Computed values

crystal  space group  case  functional  result
Hf₃VSe₇Te  P3m1  -  optB88-vdW  magnetic moment 0.10 μB/atom
Cd₄SeSPo₂  Ama2  -  DFT-PBEsol  bulk modulus 44 GPa
Ti₄Mo intermetallic  I4/m  +1.5% uniaxial strain along [100]  DFT-PBEsol  density of states within about 0.2 eV of the Fermi level 1.544 states/eV per atom; energy relative to the unstrained cell 1.018 meV/atom; uniaxial stress, positive in tension 1.632 GPa
MgCd₃SeTe₃  P3m1  -  PET-MAD-S 1.6 (machine-learned potential)  volume 33.2 Å³/atom